First-principles data

β-cobalt monoaluminide, spin polarization neglected
functional: r²SCAN
energy of formation: -0.53 eV/atom
measured: CoAl (CsCl type, Pm-3m): formation enthalpy = -26.4 kcal/mol, or -0.572 eV/atom

K₂Hf₄Zr₂C₃O₆ in C2/m, compare: mixture
functional: LDA against the same mixture relaxed again
energy in LDA above the mixture of its competing phases: 42 meV per atom

CuPt-ordered GaAlAs₂
functional: r2SCAN+rVV10
density: 4.52 g/cm³
energy above competing phases: 3 meV/atom
cohesive energy: 3.75 eV/atom

barium hexaselenodiphosphate(IV) (Ba₂P₂Se₆) in P2₁/c
functional: r²SCAN
net moment: 0.00 μB/atom